DFT results

LAK gives RuGe (Pm-3m) a density of electronic states g(E) within roughly 0.4 eV on either side of the Fermi level of 0.213 states/eV per atom. AM05 predicts that Sr$_{2}$TiNbO$_{6}$ (I4/m, #87) (+3% uniaxial strain along [110], other dimensions held) has a density of electronic states g(E) within roughly 0.2 eV on either side of the Fermi level of 0.217 states/eV per atom. r2SCAN meta-GGA predicts that CdScGaSe$_{2}$Te$_{2}$ (C2, #5) has an average volume per atom of 32.1 Å3/atom. r2SCAN+rVV10 predicts that AgCr2BiBr8 (I422) (remark: not the ground state) has a harmonic average of the effective mass of holes over crystal directions of 5.003 m_0 and a maximum local spin moment of 3.668 μ_B. DFT (PBEsol) gives W$_{2}$C (I4/mcm, #140) a density of electronic states g(E) within roughly 0.4 eV on either side of the Fermi level of 0.525 states/eV per atom and a Γ-point frequency of the computational cell's topmost phonon branch of 662.6 cm-1. HSE06 hybrid DFT predicts that IrIn$_{2}$ (Fm-3m, #225) has a density of electronic states g(E) within roughly 0.2 eV on either side of the Fermi level of 0.401 states/eV per atom and a mean carrier speed at the Fermi energy of 10.36 10⁵ m/s. r2SCAN meta-GGA predicts that ZnAl$_{4}$As$_{4}$S (R3m, #160) (+0.8% biaxial strain in the (0001) plane) (remark: without LO-TO splitting) has a maximum zone-center phonon frequency (no LO-TO splitting) of 450 cm-1. HSE12+SOC predicts that Ti$_{6}$HfNb$_{2}$In$_{3}$ (Cmmm, #65) has a density of electronic states g(E) within roughly 0.4 eV on either side of the Fermi level of 0.607 states/eV per atom. rev-vdW-DF2 gives moncheite (PtTe$_{2}$) (-2.4% biaxial strain in the (0001) plane) a lowest q = 0 optical phonon frequency ν$_{opt}$ (minus sign if imaginary) of 112.1 cm-1. DFT (PBEsol) predicts that Al1 As2 Ga2 In1 N2 (Pm) (under biaxial strain of +4.5% in the (001) plane, other dimensions fixed) has a density of electronic states g(E) within roughly 0.2 eV on either side of the Fermi level of 0.030 states/eV per atom, an E(ε) − E(0) of 49.04 meV/atom and a ⟨σ$_{∥}$⟩ (tension positive) of 9.209 GPa. vdW-DF3-opt1 predicts that TiNbGa$_{6}$ (P4/mmm, #123) has a ΔH$_{f}$ of -0.37 eV/atom. DFT (PBEsol) predicts that Cu3Te2 (R32) (on the lattice of Pd3Te2) has a (ρλ)_c of 11.97 10⁻¹⁶ Ω m². DFT-LDA gives CoGeN2 (P63/mmc) (remark: without LO-TO splitting) a maximum zone-center phonon frequency (no LO-TO splitting) of 717 cm-1. HSE12s predicts that Ta$_{6}$NiPt$_{3}$ (Amm2, #38) (-0.75% biaxial strain in the (100) plane) has a density of electronic states g(E) within roughly 0.2 eV on either side of the Fermi level of 0.621 states/eV per atom, an E(ε) − E(0) of 2.691 meV/atom and a ⟨σ$_{∥}$⟩ (tension positive) of -3.262 GPa. OFR2 gives Zn$_{3}$Se$_{2}$Te (Imm2, #44) a m$_{e}$* of 0.11 m_0. B1WC gives rhombohedral MoS$_{2}$ (-2.4% biaxial strain in the (0001) plane) a calculated energy gap of 1.76 eV.